Calculated properties

* gas-phase ligand-exchange reaction Rh(CH$_{2}$CHCH$_{2}$)$_{3}$ + AlH(CH$_{3}$)$_{2}$ → RhH(CH$_{2}$CHCH$_{2}$)$_{2}$ + Al(CH$_{2}$CHCH$_{2}$)(CH$_{3}$)$_{2}$: ωB97X-D3(BJ) entropy change at 298 K and 1 bar from the separated reactants to the singlet activated complex of step 2 of 2 -172.7 J/(mol K), change in zero-point energy from the free reactants to the transition state of step 2 of 2 on the singlet surface 4.2 kJ/mol
* oxo-transfer reaction Co(CO)2(NO) + N2O → CoO(CO)2(NO) + N2 in the gas phase: ωB97X-D3(BJ) (remark: spin-contaminated) transition-state entropy at 298 K and 1 bar (relative to the separated reactants, triplet path, step 1 of 2) -126.8 J/(mol K), zero-point contribution to the transition-state enthalpy (relative to the separated reactants, triplet path, step 1 of 2) -8.1 kJ/mol